DFT results

Within r²SCAN, the lithium beryllium aluminum nitride LiBe₄Al₃N₆ (space group P3̄m1) is found to have an atomic volume of 8 A^3/atom.
Li10Be2O7 (space group P-1) was studied in GGA-PBE, where its density ρ equals 2.07 g/cc and its crystal binding energy relative to isolated atoms equals 4.39 eV per atom.